DFT results

RhCoCuAl3 in Amm2, (010) surface, 4.1 Å film by MS-B86bl => electron work function 4.7 eV
orthorhombic Ti-Nb-Pd compound TiNbPd14 in No. 65 by r²SCAN (remark: doubtful) => density of electronic states g(E) within roughly 0.4 eV on either side of the Fermi level 0.673 states/eV per atom